Simulation summary

compound & case & method & remark & segregation energy from its most stable site in bulk CoSi2 (negative if bound) (mean per solute atom) [eV] \\
\hline
S at the asymmetric 61.9° grain boundary (1 -5 5)/(-7 -1 1) (Σ17) in fluorite CoSi2 & lowest arrangement found, 3.96 solute atoms per nm² & PBEsol & not checked against measurements; the solute changed the boundary's structure & -3.09 \\